| formula | space group | system | functional | result |
|---|---|---|---|---|
| cubic NbGaO4 | F-43m, No. 216 | - | HSE | theoretical minimum direct band gap 6.591 eV; isotropic shear modulus μ (Hill approximation) 18.85 GPa; isotropic Young's modulus in the Voigt–Reuss–Hill (VRH) scheme 53.07 GPa; single-crystal elastic constant C11 111.6 GPa; single-crystal elastic constant C12 88.31 GPa; single-crystal elastic constant C44 26.00 GPa |
| ZrGeO4 | Cmmm | -2.25% uniaxial strain along [100], other dimensions held | DD-r²SCANH | theoretical minimum direct band gap 3.973 eV |